{"formula": "LaNi2SiGe", "sg": "I4mm", "case": "(110) surface, 6.2 Å film", "xc": "LDA", "remark": "doubtful: it includes the strain energy of another functional's geometry", "surface energy [J/m2]": 1.64}
{"formula": "WMoGe2Si2(010) surface", "sg": "Amm2, orthorhombic", "case": "7.0 Å thick film", "xc": "PBE", "surface energy [J/m2]": 1.89}
{"formula": "alpha-PbO2-type germanium oxide(001) surface", "sg": "Pbcn, orthorhombic", "case": "7.3 Å thick film", "xc": "SevenNet-0 (machine-learned potential)", "surface energy [J/m2]": 1.08}
{"formula": "W-Mo compound WMo", "sg": "Cmme, orthorhombic", "case": "(110)-oriented surface, 5.1 Å thick film", "xc": "PET-OMat-S (machine-learned potential)", "surface energy [J/m2]": 3.02}
{"formula": "Zn3SeTe2(11-20) surface", "sg": "P3m1, trigonal", "case": "4.3 Å thick film", "xc": "RPBE+D3", "remark": "doubtful: it includes the strain energy of another functional's geometry", "surface energy [J/m2]": 0.31}
{"formula": "CoAgSn2", "sg": "Pmn21", "case": "(010) surface, 6.9 Å film", "xc": "PBE", "surface energy [J/m2]": 0.58}
{"formula": "orthorhombic TiNiSi", "sg": "Pnma", "case": "(001) surface, 3.5 Å film", "xc": "MACE-MPA-0 (machine-learned potential)", "surface energy [J/m2]": 2.29}
{"formula": "Be-Ni compound Be3Ni", "sg": "I4/mmm, tetragonal", "case": "(100)-oriented surface, 9.4 Å thick film", "xc": "PBE", "remark": "doubtful: it includes the strain energy of another functional's geometry", "surface energy [J/m2]": 2.33}
{"formula": "cuprite dicopper oxide(111) surface", "case": "4.9 Å thick film", "xc": "PBE", "surface energy [J/m2]": 0.87}
{"formula": "CsCl-type LaZn(110) surface", "sg": "Pm-3m, cubic", "case": "13.3 Å thick film", "xc": "PET-MAD-S 1.6 (machine-learned potential)", "surface energy [J/m2]": 0.83}
{"formula": "TiNiGe", "sg": "Pnma", "case": "(001) surface, 10.5 Å film", "xc": "PET-MAD-S 1.6 (machine-learned potential)", "surface energy [J/m2]": 2.48}
{"formula": "Ru-Ag compound Ru3Ag", "sg": "P4/mmm, tetragonal", "case": "(110)-oriented surface, 3.8 Å thick film", "xc": "MACE-MPA-0 (machine-learned potential)", "surface energy [J/m2]": 2.08}
{"formula": "arsenopyrite (iron arsenide sulfide)", "case": "(001)-oriented surface, 5.3 Å thick film", "xc": "PBE", "remark": "doubtful: it includes the strain energy of another functional's geometry", "surface energy [J/m2]": 1.22}
{"formula": "Ti2SnN3Br", "sg": "P4/mmm", "case": "(110) surface, 6.5 Å film", "xc": "PBE", "remark": "doubtful: it includes the strain energy of another functional's geometry", "surface energy [J/m2]": -0.13}
{"formula": "W-Mo compound WMo2", "sg": "Fmmm, orthorhombic", "case": "(001)-oriented surface, 6.7 Å thick film", "xc": "EAM (force field)", "surface energy [J/m2]": 2.06}
{"formula": "wurtzite aluminium antimonide(11-20) surface", "case": "6.5 Å thick film", "xc": "r²SCAN", "surface energy [J/m2]": 0.62}
{"formula": "CuInSSe", "sg": "P3m1", "case": "(11-20) surface, 8.0 Å film", "xc": "PET-OMAD-S (machine-learned potential)", "surface energy [J/m2]": 0.29}
{"formula": "VWCN(11-20) surface", "sg": "R3m, rhombohedral", "case": "7.6 Å thick film", "xc": "PET-MAD-S 1.6 (machine-learned potential)", "surface energy [J/m2]": 2.50}
{"formula": "Mg-Hg compound MgHg2", "sg": "I4/mmm, tetragonal", "case": "(110)-oriented surface, 11.1 Å thick film", "xc": "PBEsol", "remark": "doubtful: it includes the strain energy of another functional's geometry", "surface energy [J/m2]": 0.46}
{"formula": "gallium aluminum nitride (GaAl2N3)", "sg": "P3m1, trigonal", "case": "(11-20)-oriented surface, 9.4 Å thick film", "xc": "PET-OMat-S+D3(BJ) (machine-learned potential)", "surface energy [J/m2]": 2.53}
{"formula": "titanium(III) nitride(001) surface", "case": "10.6 Å thick film", "xc": "PBE", "surface energy [J/m2]": 1.21}
{"formula": "Co-Ag-Cu compound Co2AgCu4", "sg": "C2/m, monoclinic", "case": "(100)-oriented surface, 15.8 Å thick film", "xc": "r²SCAN", "remark": "doubtful: it includes the strain energy of another functional's geometry", "surface energy [J/m2]": 1.95}
{"formula": "Cs2ClBr(10-10) surface", "sg": "R-3m, rhombohedral", "case": "8.9 Å thick film", "xc": "r2SCAN+SOC", "remark": "doubtful: it includes the strain energy of another functional's geometry", "surface energy [J/m2]": 0.24}
{"formula": "In3PAsSb(010) surface", "sg": "Imm2, orthorhombic", "case": "10.9 Å thick film", "xc": "WC", "remark": "doubtful: it includes the strain energy of another functional's geometry", "surface energy [J/m2]": 0.55}
{"formula": "B2NP", "sg": "R3m", "case": "(11-20) surface, 10.2 Å film", "xc": "PBE", "surface energy [J/m2]": 0.37}
{"formula": "CdZnSe2", "sg": "Pmc21", "case": "(010) surface, 14.4 Å film", "xc": "LDA", "surface energy [J/m2]": 0.43}
{"formula": "Cd4As2S", "sg": "P3m1", "case": "(11-20) surface, 4.4 Å film", "xc": "PBEsol", "surface energy [J/m2]": 0.21}
{"formula": "copper(111) surface", "case": "4.2 Å thick film", "xc": "MACE-MPA-0 (machine-learned potential)", "surface energy [J/m2]": 1.24, "measured": "Cu (Fm-3m): mean surface energy 1.67 J/m² (solid-vapour, used for boundary data at 1065 C)"}
{"formula": "Pt-Pb compound PtPb4", "sg": "P4/nbm, tetragonal", "case": "(101)-oriented surface, 4.4 Å thick film", "xc": "PET-MAD-S 1.6 (machine-learned potential)", "surface energy [J/m2]": 0.41}
{"formula": "MoP", "sg": "P63/mmc", "case": "(11-20) surface, 8.0 Å film", "xc": "PET-MAD-S 1.6 (machine-learned potential)", "surface energy [J/m2]": 2.33}
{"formula": "zirconium nitride (Zr2N)", "sg": "P42/mnm, tetragonal", "case": "(100)-oriented surface, 8.1 Å thick film", "xc": "CHGNet 0.3.0 (machine-learned potential)", "surface energy [J/m2]": 1.22}
{"formula": "MoWSi4", "sg": "Cmmm", "case": "(100) surface, 9.0 Å film", "xc": "LDA (VWN)", "remark": "doubtful: it includes the strain energy of another functional's geometry", "surface energy [J/m2]": 2.56}